First-principles data

With rev-vdW-DF2, we obtain for the reaction [CH3][N]1[SiH2]2[N]([CH3])[C]12[CH3]* → cyclo[C(CH3)N(CH3)SiH2N(CH3)]* on Ni/Si-terminated NiSi(010) (axes b < a < c) (remark: this method missed its lab check; a bond is so stretched that an adsorbate may be little more than its pieces; further bonds break past the saddle) a barrier height from the adsorbed reactant to the transition state of 0.45 eV.
Calculations on a B antisite on the N site (B_N) in h-boron nitride (net spin 1 μB at charge -1 and 0 μB at charge -2) with HISS (remark: one vibration describes it poorly; such barriers missed their lab check, and real ones can be far lower) yield a ΔEb for electron capture, q = -1 (classical, from potential energy curves along the configuration coordinate) of 0.00 eV and a Marcus barrier for electron capture in charge state -1 of 0.02 eV.
Calculations on a near-interface Si dangling bond with three O neighbours in SiO2/Si(001) (model 3) (3.6 Å into the amorphous SiO2 from interface 2, total charge 0, reaction: Si• + H2O → Si-OH + H) with r2SCAN+rVV10 + transition-state theory with a kT/h prefactor (remark: one path at one site in one model; the bonds that change differ from those named; the products have a lower arrangement; not checked against measurements) yield a decadic logarithm of the ZPVE-corrected rate constant of the reverse reaction in s⁻¹ at 125 °C of 4.3 and a decadic logarithm of the ZPVE-corrected rate constant of the reverse reaction in s⁻¹ at 400 °C of 8.1.
With DD-PBE0 on HSE06 geometries, we obtain for the Ti–Zr complex (Ti_Hf–Zr_Hf) in ferroelectric orthorhombic hafnium oxide (charge -1, spin 1/2, about C1 symmetry, nucleus: O with 2 Hf at 2.01 to 2.10 Å and 1 Ti at 2.11 Å, 2.11 Å from the atom with the most spin) (remark: the electron may be partly the host's own) an isotropic ¹⁷O hyperfine constant A_iso of 2.99 MHz, an anisotropic ¹⁷O hyperfine coupling constant b (A∥ = a + 2b) of -1.42 MHz, a ¹⁷O quadrupolar coupling constant CQ of 1.76 MHz and a Voronoi atomic spin population ρ of 0.011 electrons.
Calculations on the reaction Nb-O + CH3OH → Nb-OCH3 + H-O of one molecule with one Nb-O bond in amorphous-phase Nb2O5 (mean over 3 typical bonds) with PBE0-D3(BJ) on r2SCAN+rVV10 geometries (remark: the same calculation in r2SCAN+rVV10 missed its lab check on reaction energies; a learned potential made the glass; the search is unsure in glasses with a metal; at some sites the attacked bond doesn't fully break; the search may have missed a lower form; at some sites it includes a lasting rearrangement of the glass) yield an energy change on reaction, starting from the free gas and the gas-free glass (negative when favoured) of 0.46 eV.
With DFT (PBEsol), we obtain for the band of the antisymmetric Si-N stretch of NH bonded to two Si (one mode per cell) at the reacting site after the step Ru(dmbd)(CO)3 → Ru(dmbd)(CO)2* + CO (dmbd = 2,3-dimethylbutadiene) on (0001) face of beta-Si3N4 carrying 6.0 NH2 sites and 6.0 NH sites per nm² (1.5 nm² cell) (remark: the product may have lower forms) an average length of the bonds undergoing the stretching vibration of 1.716 Å.
With LAK on r2SCAN geometries, we obtain for P-4m2 GaAlAs2 with 6.8×10²⁰ Cd atoms/cm³ occupying 6.25% of the Al positions (ordered alloy, periodic array of neutral dopants, at the undoped r2SCAN lattice, no spin-orbit coupling) (remark: not checked against measurements) a Fermi velocity relative to that of the undoped band, corrected for supercell zone folding of 0.93, an unfolded spectral weight at the Fermi level of 78 %, a Cd contribution to the band at the Fermi level of 5.3 % and a contribution of the replaced host atom to the band at the Fermi surface before doping of 0.5 %.
Calculations on an oxygen divacancy (V_O–V_O) in zircon-type hafnium silicate (charge -2) with r2SCAN meta-GGA (remark: the vacancy's electrons may be shared out unevenly) yield an average net Bader charge of 2 oxygen atoms at a distance of 3.1 Å from the defect centre of -1.48 e, a net atomic charge from Bader analysis for one O atom 3.3 Å from the center of the defect of -1.50 e, an average net Bader charge of 3 oxygen atoms at a distance of 3.5 Å from the defect centre of -1.49 e, a net atomic charge from Bader analysis for one Hf atom 3.5 Å from the center of the defect of 2.45 e, a net atomic charge from Bader analysis for one O atom 3.7 Å from the center of the defect of -1.45 e and a net atomic charge from Bader analysis for one O atom 4.1 Å from the center of the defect of -1.49 e.
With r2SCAN+rVV10, we obtain for a Ni monomer on Pd(111) (remark: this method missed its lab check on barriers; the slab's magnetism may be an artefact) an adatom migration barrier for hopping in the most favorable direction of 0.173 eV.
Calculations on a S interstitial defect (S_i) in tantalum (Im-3m) (most stable site, S next to 6 Ta, S taken from S2 gas) with PBEsol on rescaled r2SCAN geometries (remark: not checked against measurements) yield an E_sol (no ZPE) of -0.97 eV and an E_sol incl. r2SCAN ZPE of -0.91 eV.
With r2SCAN meta-GGA, we obtain for interstitial H in non-crystalline In-W oxide of metal ratio In:W = 5:1 (165-atom sample no. 6) (remark: a learned potential made the glass; not checked against measurements; the RPA puts such levels lower in energy) an E_CBM − ε(+1/-1) for the lowest-energy site at each q (hydride only at q = -1) of -0.78 eV and an energy of the conduction band minimum relative to the (+1/-1) transition level, between each charge state's most favourable site of -0.42 eV.
Calculations on Co incorporated on the Hf sublattice (Co_Hf) in HZO (Pc) (polar orthorhombic phase, Hf and Zr in alternate (001) planes, charge -1, spin 2, about C1 symmetry, nucleus: Hf with 7 O at 2.02 to 2.31 Å, 3.7 Å from the atom with the most spin) with r2SCAN on HSE06 geometries (remark: hardly checked against measurements for such a metal; the isotropic part lacks core polarization) yield an isotropic component of the ¹⁷⁷Hf hyperfine tensor of 2.16 MHz and a ¹⁷⁷Hf anisotropic hyperfine parameter b (A∥ = a + 2b) of 0.45 MHz.